Computed values

| compound | space group | system | functional | P Bader charge q (ground state) [e] | change in P Bader charge relative to the perfect crystal [e] |
|---|---|---|---|---|---|
| zinc-blende InP | F-43m | In on P's site, charge +4, atom: P with 5 In at 2.56 to 2.88 Å, 2.9 Å from the defect | r2SCAN meta-GGA | -0.87 | -0.05 |